TM gives Sn4Ge10SiC (P1) a calculated band gap of 0.00 eV.

EAM (force field) gives cubic MoFe4Au (#216) (ε_biax = +2% in the (001) plane) an energy relative to the unstrained cell of 9.192 meV/atom and a mean in-plane stress, positive in tension of 5.485 GPa.

PET-OMat-S (machine-learned potential) gives tetragonal V3PdCu (#107) (ε_biax = -1.5% in the (001) plane) a volume of 13.3 Å³/atom.

BEEF-vdW predicts that monoclinic ordered Ba0.5Ca0.5Cu2O3 (#11) (remark: doubtful: the gap is so narrow that the bands may be inverted) has a hole mass (harmonic mean over directions) of 1.541 m_e.